Crystal	Space group	Functional	Static dielectric constant	experiment
Li$_{2}$ThWN$_{4}$	Pc, monoclinic	DFT (r2SCAN)	15	-
Lu$_{4}$Be$_{3}$O$_{9}$	P2$_{1}$/c, monoclinic	r²SCAN0	10	-
WO$_{3}$	P2/c, monoclinic	DFT (r2SCAN)	59	WO3 (P21/c): static permittivity 300
Li2Ti3Pd2AuInAl2	P3m1	B3LYP	32	-
PdS$_{2}$	R$\bar{3}$m, rhombohedral	HSE06+D3	16	-
Cs2RbHf3Ge3SbO16	Cmc21	r²SCANh	8	-
rhombohedral CsGeI$_{3}$	-	r²SCAN+rVV10	17	-
FeTi6TaO16	C2/m	r²SCAN+U, with PBEsol+U's ε∞	159	-
Ba3 Bi1 Fe1 O12 Ti3	R3m	PBEsol+U	41	-
Cs$_{2}$LiTaO$_{4}$	Cmc2$_{1}$, orthorhombic	r²SCANh	9	-
CaMo$_{2}$O$_{7}$	P2$_{1}$, monoclinic	r²SCANh	6	-
Sr$_{2}$Bi$_{2}$ZnTi$_{3}$O$_{12}$	Cm, monoclinic	DFT (r2SCAN)	22	-
KBaTiNbO6	Pm	DFT (r2SCAN)	45	-
SrGa$_{2}$TiN$_{4}$	P3$_{1}$21, trigonal	DFT (r2SCAN)	13	-
ZnTiWO$_{6}$	P3, trigonal	hybrid DFT (HSE06)	30	-
CaSiN$_{2}$	Pna2$_{1}$, orthorhombic	DFT (r2SCAN)	11	-
FeSi$_{2}$O$_{5}$	Cccm, orthorhombic	PBEsol+U	5	-
Ga$_{4}$Al$_{2}$P$_{4}$S$_{3}$	Pmn2$_{1}$, orthorhombic	r²SCANh	9	-
BeAl$_{2}$HfN$_{4}$	Pc, monoclinic	DFT (r2SCAN)	12	-
CrTiSbO$_{6}$	P2/c, monoclinic	PBEsol+U	26	-